At the RPBE on rescaled r2SCAN geometries level, cleavage fracture on a (111) plane decorated with Zr_Co substitutional defects in CoSi2 (cobalt disilicide) (Fm-3m, #225) (fluorite prototype, 2.05 Zr/nm² or 1 per 4 primitive cells in the plane, uncharged cell, cleavage between planes with d = 1.53 Å, Si outermost on both fracture surfaces) (remark: not checked against measurements) shows a change in unrelaxed cleavage energy per Zr atom with respect to the pristine crystal of -0.74 eV, a rigid-block cohesive strength estimated at the separation of maximum traction in r2SCAN of 23.7 GPa and a relative change in peak traction compared with the pure crystal, estimated at the r2SCAN peak opening of -6.0 %.